DFT results

Compound; Space group; System; Theory; Remark; Result
ScPdIn2; C2/m; -; r²SCAN+D3(BJ); doubtful: it includes the strain energy of another functional's geometry; formation energy per atom -0.64 eV per atom
copper gallium telluride (CuGaTe2); -; thin film exposing the (110) face, about 8 Å thick; DFT-LDA; -; E_vac − E_CBM 3.99 eV
platinum nitride (PtN2); Pa-3; Sc-for-Pt substitution (ScPt), 1 in 8; SCAN; doubtful: it includes the strain energy of another functional's geometry; ΔE_sub -2.25 eV
Cu2ZnGa2Se3S2; Cm; -; mTASK; -; "m_h* (harmonic average over directions) 0.548 m0; median of the optical transition energies 6.404 eV"
Y4N2Te3; C2/m; (010) surface, 4.0 Å film; HSEsol; -; IP 6.13 eV
Sc2Mn2Ga2C; C2/m; (010) surface, 8.2 Å film; HSE; -; "density of states N(E) averaged over approximately E_F ± 0.2 eV 0.345 states/eV per atom; spin polarization ratio near the Fermi energy 13.34 %; largest atomic spin magnetic moment 3.527 μ_B"
Sr4Zr4O11; P1; Ta substituting for Zr (site 4 of 4), 1 in 8; r²SCAN; -; "cell length a 5.805 Å; cell length b 5.798 Å; c 8.203 Å; average bond length at the dopant site (6 nearest neighbors) 2.018 Å; ΔV_atom/V_atom -0.864 %"
scandium bismuth oxide (ScBi3O6); P21/c; Hf-for-Bi substitution (HfBi) (6-fold site), 1 in 12; r²SCAN+rVV10; -; calculated energy gap between occupied and unoccupied states 0.905 eV
cadmium aluminum indium oxide (Cd2AlIn3O8); R-3m; -; WC; -; calculated bandgap energy 1.19 eV
Mg2Cd2ZnS5; Cm; -; GGA-PBEsol; -; lowest optical phonon frequency at Γ (imaginary shown as negative) 48.95 cm^-1
Mn7As3P; Amm2; -; r²SCAN; -; volume 14.2 Å³/atom
Pt12AuSb3; P4/mmm; neutral Pt vacancy (site 1 of 5), 32-atom cell, from the pure elements; r²SCAN; -; formation energy E_f 0.80 eV
YRh5SnP2; P4/mmm; neutral N interstitial, 36-atom cell, from the pure elements; GGA-PBEsol; -; formation energy E_f 0.61 eV
Li2MgSnSe3S; Pc; -; r²SCAN; -; "average distance between S and its 4 nearest neighbours 2.428 Å; average distance between Se and its 4 nearest neighbours 2.566 Å"
Pd2AgCuIn intermetallic; R3m; -; r²SCAN; -; density of states N(E) averaged over approximately E_F ± 0.4 eV 0.455 states/eV per atom
Sb6SSe3Te5; Cm; ultrathin sheet, 2 layers; HISS; doubtful; E_vac − E_CBM 4.38 eV
Mg2NiCu3; R-3m; Zn substituting for Mg, 1 in 8; vdW-DF-cx; doubtful: it includes the strain energy of another functional's geometry; ΔE_sub 0.38 eV
fergusonite LaNbO4; C2/c; Re-for-Nb substitution (ReNb), 1 in 4; r²SCAN+D3(BJ); -; ΔE_sub 5.34 eV
bismuth gallium oxide (BiGaO3); Pnma; -; r²SCAN; -; volume 11.7 Å³/atom
chromium manganese zinc fluoride (Cr2MnZnF8); C2/m; -; r²SCAN+rVV10; not the ground state; largest atomic spin magnetic moment 4.377 μ_B
Ga3Al2P2As3; Cm; neutral As-site vacancy (VAs) (next to 3 Al and 1 Ga), 30-atom cell; r²SCAN; -; "M_tot per cell 1 μ_B; largest atomic spin magnetic moment 0.133 μ_B"
La2Co2BC3; P1; -; HSE; doubtful: it includes the strain energy of another functional's geometry; ΔH_mix relative to LaCoC2 (Cc) and LaCoB2 (Cc) 15.51 meV per atom
Al2SSe2; Imm2; -; PET-OMAD-S+D3(BJ) (machine-learned potential); without LO-TO splitting; highest optical phonon frequency at Γ 488 cm^-1
Ti5CN4(001); I4/mmm; 10.6 Å film; HSE; -; density of states N(E) averaged over approximately E_F ± 0.2 eV 0.393 states/eV per atom
BaPd2Ga intermetallic; P63/mmc; (10-10)-oriented surface, 7.6 Å film; MACE-MPA-0 (machine-learned potential); -; E_surf 0.90 J/m²
CdB2GeO6; R-3; Be substituting for B, 1 in 8; vdW-DF-cx; doubtful: it includes the strain energy of another functional's geometry; ΔE_sub 2.49 eV
MoW2Pt6Cu3 intermetallic; Cmmm; -; r²SCAN; -; volume 14.3 Å³/atom
La2Pt3PdSn2 intermetallic; P3m1; (11-20)-oriented surface, 6.9 Å film; r²SCAN; -; density of states N(E) averaged over approximately E_F ± 0.2 eV 0.579 states/eV per atom
Hf3SSe3Te2; P3m1; neutral S-site vacancy (VS), 36-atom cell; HSE06+D3(BJ); -; density of states N(E) averaged over approximately E_F ± 0.4 eV 0.199 states/eV per atom
HfCo6Ga5 intermetallic; Cmmm; (010)-oriented surface, 6.1 Å film; HISS; -; calculated bandgap energy 0.00 eV
barytocalcite BaCaC2O6; -; -; HSE; -; calculated smallest valence-to-conduction band gap at the same k-point 6.835 eV
HfTa5C6; P-3m1; neutral Hf vacancy, 48-atom cell; r²SCAN; -; density of states N(E) averaged over approximately E_F ± 0.4 eV 0.277 states/eV per atom